a (001)-oriented tetragonal ordered PtHg0.2Zn0.8 surface (space group No. 123) was studied in DFT (r2SCAN), where its electron work function equals 4.4 eV.

Within DFT (r2SCAN), a (102)-oriented tetragonal FeRe2Mo4Ta3 surface (space group No. 123) is found to have an electron work function of 4.1 eV.

Within DFT-PBEsol, the (10-12) surface of ScHfNb4 (space group P-3m1) is found to have an electron work function of 3.7 eV.

a (001)-oriented tetragonal Au2Ta surface (space group No. 139) was studied in r²SCAN+rVV10, where its electron work function equals 5.3 eV.

Within DFT-PBEsol, a (11-20)-oriented trigonal Hf2O surface (space group No. 162) is found to have an electron work function of 3.8 eV.

Within DFT (r2SCAN), a (01-18)-oriented rhombohedral Sc5As3Te2 surface (space group No. 166) is found to have an electron work function of 3.0 eV.

a (11-22)-oriented hexagonal Hf5Ge3N surface (space group No. 193) was studied in DFT (r2SCAN), where its electron work function equals 3.8 eV.

Within r²SCAN+rVV10, a (10-14)-oriented trigonal MoW5 surface (space group No. 164) is found to have an electron work function of 4.3 eV.